Simulation summary

Within PBEsol, InGaSc2N4 in #156 (P3m1 atomic arrangement with 20% mixed pairs) is found to have a lattice constant a of 3.436 Å, a lattice constant c of 10.74 Å, a density of 4.997 g/cm³ and a mean distance to the nearest neighbour of 2.042 Å. Within MACE-MPA-0 (machine-learned potential), HgSiO3 in #12 (at 6 gigapascals) is found to have a volume of 11 Å³/atom.